Calculated properties

compound & case & method & remark & result \\
\hline
amorphous Ga-Zn oxide (Ga:Zn = 1:2) & Zn atom (bonded to 4 O; 2.44 Å from the defect) at interstitial H (charge -1; as H on metal; nearest metals Zn at 1.6 Å, Zn at 2.0 Å, Zn at 2.4 Å, Ga at 2.5 Å and Ga at 2.9 Å) & LAK on r2SCAN geometries & such values missed their lab check; a learned potential made the glass; usually not the lowest form at this charge; includes a lasting rearrangement of the glass & ⁶⁷Zn NQCC (C_Q) 20.2 MHz \\
amorphous multicomponent oxide with In, Ga and Zn cations in a mole ratio of 5:1:6 & Zn atom (bonded to 4 O; 3.41 Å from the defect) at an O vacancy (charge +2; the missing O was bonded to 1 In and 2 Zn; nearest metals In at 2.2 Å, Zn at 2.7 Å, Zn at 2.8 Å, Zn at 2.8 Å and Zn at 3.0 Å) & r2SCAN meta-GGA & such values missed their lab check; a learned potential made the glass; includes a lasting rearrangement of the glass & ⁶⁷Zn NQCC (C_Q) 22.2 MHz; asymmetry ηQ of the quadrupole coupling tensor 0.37 \\
amorphous In-Zn oxide (In:Zn = 1:5) & Zn atom (bonded to 4 O at 1.94 to 2.04 Å) (the lower in coupling of 2 such), defect-free, quenched sample 3 & r2SCAN meta-GGA & such values missed their lab check; a learned potential made the glass & ⁶⁷Zn NQCC (C_Q) 10.5 MHz; asymmetry ηQ of the quadrupole coupling tensor 0.57 \\
amorphous multicomponent oxide with In, Ga and Zn cations in a mole ratio of 1:1:4 & Zn atom (bonded to 4 O at 1.95 to 2.05 Å) (the 2nd highest in coupling of 3 such), quenched, defect-free, sample ID 5 & r2SCAN meta-GGA & such values missed their lab check; a learned potential made the glass; the sign means little, as η is near 1 & ⁶⁷Zn NQCC (C_Q) 14.2 MHz; asymmetry ηQ of the quadrupole coupling tensor 0.92 \\
a-InZnO (In:Zn = 1:3) & Zn atom (bonded to 4 O at 1.93 to 2.03 Å), quenched, defect-free, sample ID 6 & HSE06 on r2SCAN geometries & such values missed their lab check; a learned potential made the glass & ⁶⁷Zn NQCC (C_Q) 25.3 MHz \\
a-GaZnO (Ga:Zn = 1:5) & Zn atom (bonded to 4 O at 1.89 to 2.04 Å), quenched, defect-free, sample ID 3 & r2SCAN meta-GGA & such values missed their lab check; a learned potential made the glass & ⁶⁷Zn NQCC (C_Q) -20.8 MHz; asymmetry ηQ of the quadrupole coupling tensor 0.62 \\
amorphous multicomponent oxide with In, Ga and Zn cations in a mole ratio of 1:3:6 & Zn atom (bonded to 4 O at 1.93 to 2.07 Å), quenched, defect-free, sample ID 6 & r2SCAN meta-GGA & such values missed their lab check; a learned potential made the glass; the sign means little, as η is near 1 & ⁶⁷Zn NQCC (C_Q) 17.9 MHz; asymmetry ηQ of the quadrupole coupling tensor 0.97 \\
amorphous In-Zn oxide (In:Zn = 1:2) & Zn atom (bonded to 4 O; 3.47 Å from the defect) at an O vacancy with one H 2.4 Å away (charge -1; as H on metal; the missing O was bonded to 2 In and 2 Zn; the metals nearest to the vacant site are In at 1.8 Å, Zn at 2.2 Å, In at 2.4 Å, Zn at 2.4 Å and Zn at 3.5 Å) & r2SCAN meta-GGA & such values missed their lab check; a learned potential made the glass; it may ionize in a larger cell; metals trap two of the electrons, and in HSE06 such forms are almost never as stable as charge +1 & ⁶⁷Zn NQCC (C_Q) -22.2 MHz; asymmetry ηQ of the quadrupole coupling tensor 0.70 \\
amorphous In-Ga-Zn oxide (In:Ga:Zn = 2:1:3) & Zn atom (bonded to 3 O and 1 H; to 4 O without the defect; 1.73 Å from the defect) at an O vacancy holding one H (charge -1; as H on metal; the missing O was bonded to 1 Ga and 3 Zn; nearest metals Ga at 1.8 Å, Zn at 1.9 Å, Zn at 2.5 Å, Zn at 2.9 Å and Zn at 3.3 Å) & r2SCAN meta-GGA & such values missed their lab check; a learned potential made the glass; it may ionize in a larger cell; metals trap two of the electrons, and in HSE06 such forms are almost never as stable as charge +1; the sign means little, as η is near 1 & ⁶⁷Zn NQCC (C_Q) -14.7 MHz; asymmetry ηQ of the quadrupole coupling tensor 1 \\
amorphous InGaZnO4 & Zn atom (bonded to 5 O; 3.92 Å from the defect) at an O vacancy with one H 2.7 Å away (charge -1; as H on metal; the missing O was bonded to 1 In and 3 Zn; the metals nearest to the vacant site are In at 1.4 Å, Zn at 2.2 Å, Zn at 2.4 Å, Zn at 3.0 Å and In at 3.2 Å) & r2SCAN meta-GGA & such values missed their lab check; a learned potential made the glass; metals trap two of the electrons, and in HSE06 such forms are almost never as stable as charge +1; includes a lasting rearrangement of the glass & ⁶⁷Zn NQCC (C_Q) 25.9 MHz; asymmetry ηQ of the quadrupole coupling tensor 0.62 \\
a-GaZnO (Ga:Zn = 1:1) & Zn atom (bonded to 4 O; 3.62 Å from the defect) at an O vacancy holding one H (charge +1; as H on metal; the missing O was bonded to 2 Ga and 1 Zn; nearest metals Zn at 1.9 Å, Ga at 2.0 Å, Ga at 3.1 Å, Zn at 3.3 Å and Zn at 3.5 Å) & HSE06 on r2SCAN geometries & such values missed their lab check; a learned potential made the glass & ⁶⁷Zn NQCC (C_Q) -15.0 MHz \\
amorphous Ga-Zn oxide (Ga:Zn = 2:1) & Zn atom (bonded to 4 O; 3.93 Å from the defect) at interstitial H (charge +1; as a hydroxyl; nearest metals Ga at 2.3 Å, Zn at 2.6 Å, Zn at 2.6 Å, Ga at 3.0 Å and Zn at 3.3 Å) & HSE06 on r2SCAN geometries & such values missed their lab check; a learned potential made the glass & ⁶⁷Zn NQCC (C_Q) 24.6 MHz \\
amorphous multicomponent oxide with In, Ga and Zn cations in a mole ratio of 1:4:1 & Zn atom (bonded to 4 O; 3.91 Å from the defect) at an O vacancy holding one H (charge -1; as H on metal; the missing O was bonded to 2 Ga and 1 Zn; nearest metals Ga at 1.5 Å, Ga at 1.5 Å, Zn at 2.1 Å, Zn at 3.5 Å and Zn at 3.6 Å) & r2SCAN meta-GGA & such values missed their lab check; a learned potential made the glass; metals trap two of the electrons, and in HSE06 such forms are almost never as stable as charge +1; the sign means little, as η is near 1 & ⁶⁷Zn NQCC (C_Q) -13.6 MHz; asymmetry ηQ of the quadrupole coupling tensor 0.97 \\
a-InZnO (In:Zn = 2:1) & Zn atom (bonded to 5 O; 3.91 Å from the defect) at an O vacancy (charge 0; the missing O was bonded to 1 In and 3 Zn; nearest metals Zn at 1.9 Å, In at 2.2 Å, Zn at 2.3 Å, Zn at 2.3 Å and In at 3.3 Å) & r2SCAN meta-GGA & such values missed their lab check; a learned potential made the glass; includes a lasting rearrangement of the glass & ⁶⁷Zn NQCC (C_Q) -22.3 MHz; asymmetry ηQ of the quadrupole coupling tensor 0.36 \\
amorphous multicomponent oxide with In, Ga and Zn cations in a mole ratio of 2:1:1 & Zn atom (bonded to 4 O; 2.52 Å from the defect) at an O vacancy with one H 2.9 Å away (charge -1; as H on metal; the missing O was bonded to 2 In, 1 Ga and 1 Zn; the metals nearest to the vacant site are Ga at 1.6 Å, In at 1.9 Å, Zn at 2.3 Å, In at 2.3 Å and Zn at 3.0 Å) & r2SCAN meta-GGA & such values missed their lab check; a learned potential made the glass; it may ionize in a larger cell; metals trap two of the electrons, and in HSE06 such forms are almost never as stable as charge +1 & ⁶⁷Zn NQCC (C_Q) 23.0 MHz; asymmetry ηQ of the quadrupole coupling tensor 0.24 \\